Computed values

We ran harmonic free energies on RPBE//rev-vdW-DF2 on an overlayer of NH3 on Si-terminated CoSi2(111) (slab cell with a surface area of 1.12 nm²) (remark: not checked against measurements; rough, and ignores reactions) and found that its equilibrium areal density of the adsorbate at 200 °C and a NH3 pressure of 10 Pa is 0.0 per nm², its equilibrium areal density of the adsorbate at 300 °C and a NH3 pressure of 10 Pa is 0.0 per nm² and its equilibrium areal density of the adsorbate at 400 °C and a NH3 pressure of 10 Pa is 0.0 per nm².